Calculated properties

Crystal  Symmetry  Case  Theory  Result
CoNi2Si6  P-3m1  -  DFT-PBE  lattice parameter along the a axis 3.803 Å; lattice parameter c 9.414 Å; mass density 4.857 g/cc; avg. NN distance r$_{NN}$ 2.314 Å
Sr3Mo2O9  R-3c  at 6 GPa  DFT (LDA)  lattice parameter along the a axis 9.414 Å; lattice parameter c 12.95 Å; mass density 6.002 g/cc; avg. NN distance r$_{NN}$ 2.017 Å; distance from molybdenum to the closest atom in its first coordination shell 1.785 Å; longest Mo–X distance (X = first-shell neighbor) 1.785 Å